Calculated properties

Ti2TaGe2 (P4/mbm), (100) surface, 10.2 Å film; HSE03+SOC; theoretical electronic band gap: 0.00 eV